compound	space group	case	functional	result
IrSbS	Pbca	interstitial H, in the growth that favours it most	r2SCAN with HSE06 band edges	formation energy (charge +1, Fermi level at VBM) 0.65 eV; formation energy (charge 0, Fermi level at VBM) 2.59 eV; formation energy (charge -1, Fermi level at VBM) 4.00 eV
luzonite-type InGa₃As₄	-	Ga vacancy, at the defect's most favorable μ limit	r2SCAN+rVV10 with HSE06 band edges	formation energy (E_F = E_g/2) 2.59 eV
NaLa2IrO6	P21/c	(001) surface, ending in 0.5 O (out of 2 O) over LaO, LaO, 2 O, NaIr, 2 O, LaO, LaO, 2 O and NaIr, from the bulk band edges	HSE06 hybrid DFT	IP 5.25 eV
Ba₃CaIr₂O₉(010) slab	C2/c	top layer half a layer of Ba₂Ca₂, then O	r2SCAN meta-GGA	surface energy γ̄ (mean of top and bottom surfaces) 1.00 J/m2; mean tensile surface stress averaged over in-plane directions 0.8 N/m